Within r2SCAN, tetragonal BaAl₄Sb₂O₁₂ [No. 87] is found to have a strongest IR peak position of 512 cm⁻¹, a highest infrared intensity among the vibrational modes of 4060 km/mol, a sum of IR intensities of 13989 km/mol and a maximum polar LO phonon wavenumber of 844 cm⁻¹. Mn₃B₇O₁₃F boracite was studied in r2SCAN+U and HSE06, where its strongest IR peak position equals 932 cm⁻¹, its highest infrared intensity among the vibrational modes equals 2717 km/mol, its sum of IR intensities equals 20533 km/mol and its maximum polar LO phonon wavenumber equals 1420 cm⁻¹.